Calculated properties

## amorphous InGaZnO4 with 6.9 OH per nm², band of the In-O stretch of OH bonded to Ga and In (mixed with the bend of OH bonded to Ga and In; one mode per cell) at the reacting site before the step O-H* + O-AlCl2* → (O)2AlCl* + HCl (earlier: AlCl3 monomer binds at O-H and loses Cl as HCl), 1.2 nm² cell
rev-vdW-DF2 results
remark: not checked against measurements; one small patch, and a learned potential made the glass; other bonds also changed, which the equation doesn't show; less sure, as it couples to atoms that were held
infrared intensity I⊥ (per cell, field perpendicular to the surface plane): 0.7 km/mol

## bare Ir(111), band of the skeletal bend at C bonded to three Ir and O (mixed with the antisymmetric Ir-C stretch of C bonded to three Ir and O; skeletal bend at Ir bonded to C and 9 Ir; one mode per cell) at the reacting site after the step CoCp(CO)2 → Co(C5H5)(CO)* + CO*, 1.0 nm² cell
DFT-PBEsol results
remark: not checked against measurements; the product may have lower forms
infrared intensity I⊥ (per cell, field perpendicular to the surface plane): 0.1 km/mol

## pristine Ru(0001), band of the rock of CH3 bonded to O (2 modes per cell) at the reacting site before the step OMe* → H2C=O* + H* (earlier: OMe is adsorbed alone), in-plane cell area of 1.0 nm²
DFT-PBEsol results
remark: not checked against measurements
infrared intensity I⊥ (per cell, field perpendicular to the surface plane): 0.0 km/mol

## H/Si(001)-(2×1), band of the bend of SnH bonded to three Si (2 modes per cell) at the reacting site before the step H* + H* → H2(g) (at neighbouring atoms of two dimers in one row (Si-H and Sn-H)), in-plane cell area of 2.4 nm²
DFT-PBEsol results
remark: not checked against measurements; rough, from few k-points
integrated IR absorption intensity per cell, summed over both in-plane polarisations: 590 km/mol

## α-quartz SiO2(10-10) with 7.6 vicinal silanols per nm², band of the antisymmetric C-H stretch of CH3 bonded to Si (6 modes per cell) at the reacting site after the step O-H* + SiMe3(NMe2) → O-SiMe3* + HNMe2, 1.3 nm² cell
rev-vdW-DF2 results
remark: not checked against measurements; the product may have lower forms
infrared intensity I⊥ (per cell, field perpendicular to the surface plane): 8.5 km/mol

## 2×1-reconstructed (100) face of germanium with each row consisting of identically oriented SH–Ge–Ge–H dimers, band of the rock of CH3 bonded to Si (mixed with the antisymmetric Si-C stretch of CH3 bonded to Si; bend of SH bonded to Ge; the 2nd highest in wavenumber of 3 such; 2 modes per cell) at the reacting site after the step S-H* + SiMe3(NMe2) → S-SiMe3* + HNMe2, in-plane cell area of 1.3 nm²
rev-vdW-DF2 results
remark: not checked against measurements; the product may have lower forms
infrared intensity I⊥ (per cell, field perpendicular to the surface plane): 2.5 km/mol

## hydroxyl-bearing (111) face of Y₂O₃ (bixbyite structure) with 3.1 OH per nm² in bridging sites, band of the antisymmetric C-H stretch of CH3 bonded to Si (6 modes per cell) at the reacting site after the step O-H* + SiMe3(NMe2) → O-SiMe3* + HNMe2, in-plane cell area of 1.9 nm²
DFT-PBEsol results
remark: not checked against measurements; the product may have lower forms
infrared intensity I⊥ (per cell, field perpendicular to the surface plane): 21 km/mol

## pristine Mo(110), band of the C-H stretch of CH3 bonded to two Mo and Pt (the 2nd highest in wavenumber of 3 such; one mode per cell) at the reacting site after the step Pt(MeCp)Me3 → Pt(MeCp)Me2* + Me*, in-plane cell area of 1.1 nm²
rev-vdW-DF2 results
remark: not checked against measurements; other bonds also changed, which the equation doesn't show; the product may have lower forms
infrared intensity I⊥ (per cell, field perpendicular to the surface plane): 0.4 km/mol

## OH-terminated monoclinic HfO₂(001) (7.6 bridging OH nm⁻²), band of the O-H stretch of hydrogen-bonded OH bonded to two Hf (3 modes per cell) at the reacting site before the step O-H* + MoO2Cl2 → O-MoO2Cl* + HCl, in-plane cell area of 1.1 nm²
rev-vdW-DF2 results
remark: not checked against measurements
infrared intensity I⊥ (per cell, field perpendicular to the surface plane): 9.4 km/mol

## β-Si3N4(0001) with 6.0 NH2 and 6.0 NH per nm², band of the antisymmetric Si-N stretch of NH2 bonded to two Si (one mode per cell) at the reacting site before the step N-MoCl4* + NH3 → N-MoCl3(NH2)* + HCl (earlier: MoCl5 binds at N-H and loses Cl as HCl; one surface proton had also moved), 1.5 nm² cell
rev-vdW-DF2 results
remark: not checked against measurements; less sure, as it couples to atoms that were held
infrared intensity I⊥ (per cell, field perpendicular to the surface plane): 0.4 km/mol

## clean 2×1-reconstructed Si₀.₂₅Ge₀.₇₅(001) surface, band of the antisymmetric deformation of SiH3 bonded to Si (2 modes per cell) at the reacting site after the step SiH4(g) → SiH3* + H* (at the two atoms of one dimer (bare Si and bare Si)), in-plane cell area of 2.5 nm²
DFT-PBEsol results
remark: not checked against measurements; the product may have lower forms
infrared intensity I⊥ (per cell, field perpendicular to the surface plane): 2.3 km/mol

## hydroxylated α-Al2O3(0001), with 15.3 bridging OH per nm², band of the Mo-F stretch of F bonded to Mo (mixed with the Al-O stretch of OH bonded to two Al; the lower in wavenumber of 2 such; one mode per cell) at the reacting site before the step O-H* + O-MoF5* → (O)2MoF4* + HF (earlier: MoF6 binds at O-H and loses F as HF), 1.4 nm² cell
rev-vdW-DF2 results
remark: not checked against measurements; less sure, as it couples to atoms that were held
infrared intensity I⊥ (per cell, field perpendicular to the surface plane): 15 km/mol